Calculated properties

Calculations on UAl3 (space group Pm-3m) with r²SCANh (remark: in its own antiferromagnetic order) yield a total magnetic moment per atom of 0.0 μB/atom.
With BEEF-vdW, we obtain for monoclinic WO2 (space group P21/c) a total magnetic moment per atom of 0.0 μB/atom.